DFT-HSE06 run on BaZn(BO3)F (P-6) finished: calculated smallest direct band-gap energy Eg,dir = 6.15 eV
r²SCAN+rVV10 run on Mg4Al intermetallic (C2/m), (10-1)-oriented surface finished: surface energy per unit area = 0.8 J/m^2
HSE06+D3 run on ThHOCl (P-3m1) finished: net spin moment = 0.0 μ_B/atom
r²SCAN+U run on Tb2CrSbO7 (Imma) (remark: 4f moments left out; the magnetic order is undecided) finished: largest local moment = 2.48 μ_B, magnetic polarization J = 0.26 T, E(lowest non-FM order) − E(FM) = 0.0 meV per magnetic atom
DFT-PBEsol run on HfIr2 intermetallic (I4_1/amd) finished: net spin moment = 0.0 μ_B/atom
DFT-r2SCAN run on bismuth vanadium oxide Bi24V2O41 (P222), neutral vacancy on the O sublattice, O-rich finished: defect formation enthalpy ΔHf = 2.9 eV
r²SCAN+rVV10 run on Sc2GeSe (R-3m), neutral vacancy on the Se sublattice, Se-rich finished: defect formation enthalpy ΔHf = 4.7 eV
r²SCAN+DMFT at 600 K with a fixed double counting run on alpha′-FeCo, double counting: fixed, kelvin: 600 finished: spectral weight on magnetic ions normalised to the total at the poorer edge of the DMFT energy gap, assigned 0 if there is no gap or a broad band sets it = 0.00 %
the study of adsorption in HSE06+D4 (starting from r²SCAN+rVV10's structures) run on (010)-oriented Cu2CdSnSeS3 surface (Cm) finished: H* adsorption energy ΔE_ads (hybrid DFT, HSE06+D4) = 0.51 eV
DFT-r2SCAN run on NbW8 intermetallic (I4/mmm), (332)-oriented surface finished: workfunction = 4.2 eV
derived from HSE06, and from the study of doping limits (r²SCAN, against HSE06's band edges) run on zinc beryllium oxide ZnBeO2 (Pna2_1) finished: width of the Fermi-level window between the doping limits = 4.09 eV
DFT-HSE06 run on Bi2GeO5 (Cmc21) finished: calculated band gap = 3.9 eV; vs measured: Bi2GeO5 (orthorhombic, Cmc21): optical gap = 3.35 eV (powder, nanostructure, from absorption edge near 370 nm, nanosheet microflowers, UV-vis diffuse reflectance)
r²SCAN+U+rVV10 run on LuWO4 (P2/c) finished: bulk modulus = 184 GPa
DFT-r2SCAN run on nickel lead silicide Ni4Pb3Si (P2_1/m), (001)-oriented surface, no spin finished: surface energy per unit area = 0.4 J/m^2
DFT-r2SCAN run on nickel titanium silicide Ni2TiSi (Fm-3m), (110)-oriented surface (remark: on (110), with the saddle 0.71 eV below the gas) finished: ΔE‡_diss from H2O(g) (r²SCAN) = 0.00 eV
DFT-r2SCAN run on LiIrGa intermetallic (P6_3/mmc), (21-30)-oriented surface finished: surface energy per unit area = 1.3 J/m^2
r²SCAN+rVV10 run on V2Ru intermetallic (I4/mmm) finished: ρ = 8.58 g/cm3, formation energy with respect to competing phases = -10 meV per atom, cohesive energy = 5.89 eV/atom, DOS at EF = 0.67 per eV per atom
r²SCAN+U run on calcium vanadium oxide Ca2VO4 (Pbam) finished: shear modulus = 80 GPa, elastic modulus = 203 GPa
DFT-r2SCAN run on Ce2Ni4Ga3 intermetallic (Cmce) finished: formation energy = -0.5 eV/atom
DFT-HSE06 run on Cd2ZnTe2Se (Cc) finished: calculated smallest direct band-gap energy Eg,dir = 1.61 eV, calculated Eg^SOC = 1.38 eV
DFT-r2SCAN run on rhodium boride Rh3B (Cmcm), (011)-oriented surface finished: surface energy per unit area = 2.2 J/m^2
DFT-r2SCAN run on La3PbSn6 intermetallic (Cmmm), interstitial H finished: H binding energy (one added atom) = -0.26 eV, change in cell volume induced by one extra hydrogen atom = 1.4 Å³, change in total magnetic moment of the cell on adding one H atom = 0.00 μ_B
DFT-r2SCAN run on Nb5Ga2Sn (Fmmm) finished: bulk modulus = 172 GPa
r²SCAN+rVV10 run on calcium lanthanum tin nitride Ca2LaSnN (P4/mmm) finished: volume = 24 Å^3/atom